DFT results

crystal  symmetry  case  functional  remark  result
LuGe$_2$Si  Cmcm, no. 63  -  r2SCAN+rVV10  -  net magnetic moment 0.0 μB per atom
Na$_2$LiScH$_6$  R3, no. 146  -  hybrid DFT (HSE06)  -  computed band gap 3.7 eV
Ti(SeO3)2  P21/c  -  hybrid DFT (HSE06)  -  computed least direct gap 4.03 eV
NaVB$_4$  P6/mmm, no. 191  -  DFT (r2SCAN)  -  formation energy -0.4 eV per atom
Sr$_3$Ga$_2$As$_4$  C2/c, no. 15  -  DFT (r2SCAN)  -  electronic permittivity 9.20; lowest optical vibration at Γ 53 cm⁻¹; highest vibration at Γ, with the longitudinal shift 252 cm⁻¹; mean frequency of the polar vibrations 105 cm⁻¹
LaBiSe  I4/mmm, no. 139  -  r2SCAN+rVV10  -  volume 29 Å³ per atom
YGeTe$_4$  Cmcm, no. 63  -  r2SCAN+D4  -  formation energy -0.7 eV per atom
La$_7$Cu  P$\bar{6}$m2, no. 187  -  DFT (r2SCAN)  the magnetic order is undecided  net magnetic moment 0.1 μB per atom
ZnSe7  C2  -  r2SCAN+rVV10  -  volume 26 Å³ per atom
BaTaNbO$_6$  P4mm, no. 99  -  DFT (r2SCAN)  -  density 6.51 g/cm³; energy above competing phases 55 meV/atom; cohesive energy 6.87 eV/atom
U2Ru3Ga  R-3m  -  DFT (r2SCAN)  -  computed band gap 0.0 eV
NbO$_2$I  P2$_1$/m, no. 11  -  hybrid DFT (HSE06)  -  computed band gap 1.7 eV
Ba4BiNTe  I4mm  -  hybrid DFT (HSE06)  -  computed least direct gap 1.03 eV
Sr2In5Al  P4/mmm  -  DFT (r2SCAN)  -  volume 27 Å³ per atom
BaAgP$_3$O$_9$  P2$_1$2$_1$2$_1$, no. 19  -  r2SCAN+rVV10  -  net magnetic moment 0.0 μB per atom
InTaS$_2$  P$\bar{6}$m2, no. 187  wavelength: 633, thickness: 10  r2SCAN, for the best-conducting or the mean polarisation  -  energy of the lowest plasmon for the best-conducting or the mean polarisation 20.41 eV